{"compound": "beta-Ga2O3", "space_group": "#12", "system": "indium substituting for gallium next to a gallium vacancy (In_{Ga}–V_{Ga}), charge -1, spin 1, on the Ga site with 4 O at a mean 1.84 Å and the Ga site with 6 O at a mean 2.00 Å, about Cs symmetry, nucleus: O with 4 Ga at 1.87 to 2.10 Å, 9.73 Å from the atom with the most spin, mean of 2 alike", "method": "r2SCAN on HSE06 geometries", "remark": "in a test radical the isotropic part was over 25% off the all-electron value", "¹⁷O A_iso [MHz]": -2.78, "anisotropic ¹⁷O hyperfine coupling constant b (A∥ = a + 2b) [MHz]": -3.02}
{"compound": "m-ZrO2", "system": "magnesium substituting for zirconium next to nitrogen substituting for oxygen (Mg_{Zr}–N_{O}), charge +2, spin 1/2, on the O site with 3 Zr at a mean 2.09 Å, about C1 symmetry, nucleus: O with 1 N at 1.36 Å and 2 Zr at 2.17 to 2.28 Å, 1.36 Å from the atom with the most spin", "method": "r2SCAN on HSE06 geometries", "remark": "in a test radical the isotropic part was over 25% off the all-electron value", "¹⁷O A_iso [MHz]": -18.0, "anisotropic ¹⁷O hyperfine coupling constant b (A∥ = a + 2b) [MHz]": -23.0}